First-principles data

Sn diffusion along the coincidence interface of Ru(0001) with Ti-terminated TiN(111), lattices matched 16:13 by surface cells, in-plane rotation 13.9°, TiN lattice strained to fit by 0.3% and 0.3% by r2SCAN meta-GGA (remark: this method missed its lab check; an idealized interface) -> segregation energy from the Ru lattice interior, most stable bulk site as reference (negative = stable segregation) -0.77 eV
H diffusion along the (21-31) twin boundary in hcp Ru by RPBE (remark: the same calculation in r2SCAN missed its lab check) -> segregation energy from the Ru lattice interior, most stable bulk site as reference (negative = stable segregation) -0.37 eV